First-principles data

compound  symmetry  case  theory  remark  result
rhombohedral Al$_2$PAs  R3m  -1.5% strain along [1$\bar{1}$00], no Poisson relaxation  GGA-PBEsol  -  average nearest-neighbor distance ⟨d$_{NN}$⟩ 2.380 Å; minimum first-shell coordination distance d$_{min}$ of P 2.364 Å; distance from P to its farthest first-shell neighbor 2.385 Å
Na2La2Ti3O10  I4/mmm  at 2 GPa  GGA-PBEsol  doubtful  hole effective mass (harmonic mean over directions) 1.572 m₀
monoclinic NaLiTaNbO$_6$  C2  -2% isotropic strain within the (100) plane  SevenNet-l3i5 (machine-learned potential)  -  mean atomic volume 13 Å^3/atom
orthorhombic SnGeSSe  Pmc2$_1$  (001)-plane biaxial strain: +2%, cell clamped out of plane  rev-vdW-DF2  -  hole effective mass (harmonic mean over directions) 0.401 m₀; strain energy per atom 4.804 meV per atom; average in-plane normal stress (+ tensile, − compressive) 1.616 GPa
tetragonal Sr$_2$ZrRuO$_6$  P4/mmm  -  GGA-PBEsol  not the ground state; doubtful: a missing or small moment may come from starting with too little spin, or none  net spin moment 0.1 Bohr magnetons per atom
Pd2Na  P63/mmc  -  PET-MAD-S 1.6 (machine-learned potential)  -  formation enthalpy -0.2 eV/atom
Pt6GeSi2  P-6  +2% uniaxial strain along [0001]  GGA-PBEsol  -  mean atomic volume 15 Å^3/atom
KTiO3  P4mm  -  GGA-PBEsol  -  mean atomic volume 15 Å^3/atom
InGa2P3  Cm  +2.25% uniaxial strain along [100]  LDA  -  computed E$_g$ 0.9 eV
tetragonal PdInSi  I4mm  -  GGA-PBEsol  -  density 7.891 g/cc; average nearest-neighbor distance ⟨d$_{NN}$⟩ 2.681 Å; unit-cell parameter a 3.098 Å; lattice parameter c 10.94 Å; mean Pd-site bond distance (CN = 4) 2.527 Å
trigonal WNbSe$_2$Te$_2$  P3m1  -  vdW-DF2  -  computed E$_g$ 0.0 eV
triclinic Si$_{11}$GeN$_{16}$  P1  -  SevenNet-l3i5+D3(BJ) (machine-learned potential)  without LO-TO splitting  highest optical phonon frequency at Γ 1029 1/cm
GeBiSbTe₄  Cm, No. 8  -  optB88-vdW  -  mean atomic volume 33 Å^3/atom
rhombohedral Ta$_3$WC$_4$  R$\bar{3}$m  uniaxially strained by +2% along [0001]  r²SCAN  -  electronic DOS in a window of about ±0.2 eV centered on the Fermi energy 0.330 states/eV per atom
monoclinic Zr$_2$GeSiO$_8$  C2/m  -  mBJ  -  hole effective mass (harmonic mean over directions) 2.080 m₀
G-phase Ti$_6$Ni$_{16}$Ge$_7$  -  +1.2% isotropic strain within the (110) plane  PET-MAD-S 1.6 (machine-learned potential)  -  strain energy per atom 3.340 meV per atom; average in-plane normal stress (+ tensile, − compressive) 3.541 GPa